Sc2MnC2 (001) (#12), 10.8 Å film by MACE-MPA-0 (machine-learned potential) => surface energy σ 2.09 J/m2
RuIr (10-10) (#164), 9.4 Å film by r²SCAN+rVV10 (remark: doubtful: it includes the strain energy of another functional's geometry) => surface energy σ 3.39 J/m2
Sc5Co (100) (#12), 20.3 Å film by r²SCAN+rVV10 => surface energy σ 1.30 J/m2
Zn2SeTe (Cm), (010) surface, 8.3 Å film by LDA (remark: doubtful: it includes the strain energy of another functional's geometry) => surface energy σ 0.43 J/m2